Calculated properties

[TASK] interstitial O near the interface of amorphous HfO2 on amorphous In2O3, 5.0 Å into the amorphous In2O3 from interface 2, bonded to 2 In + 1 O at charge +2, bonded to 3 In at charge -2 (remark: one site in one model; a metastable level in HSE06; the glass itself may hold the carrier; includes a wider rearrangement of the stack; the defect moves or rebonds away from this site; not converged with the cell's size; its depth differs with its charge; the same calculation in HSE06 missed its lab check): E(+1/0) − EV, with EV of amorphous In2O3 = 0.36 eV